| Crystal | System | Theory | Remark | Reaction enthalpy at 298 K [eV] |
|---|---|---|---|---|
| the reaction IrCp(CO)2(g) + 5/4 NH3(g) → Ir(s) + 3/4 CpH(g) + 5/4 HCN(g) + 2 CO(g) + 3/2 H2(g) | - | CCSD(T) with measured sublimation enthalpies | - | 2.90 |
| reaction MoCl₅(g) + 5/2 HCHO(g) → Mo(s) + 5/2 CO(g) + 5 HCl(g) | - | CCSD(T) with measured sublimation enthalpies | - | -1.05 |
| reaction Ru(cod)(CO)3(g) + 2 CH3CH2OH(g) → Ru(s) + 2 CH3CHO(g) + 4 C2H4(g) + 3 CO(g) | cod: 1,5-cyclooctadiene | ωB97M-V with measured sublimation enthalpies | this method missed its lab check | 3.64 |
| reaction Rh(C2H4)2(acac)(g) + 2 (CH3)3CNH2(g) → Rh(s) + 2 CH2CNH(g) + 2 CH2CO(g) + 9/2 C2H6(g) | acac: acetylacetonate | ωB97M(2) with measured sublimation enthalpies | the same calculation in ωB97M-V missed its lab check | 4.17 |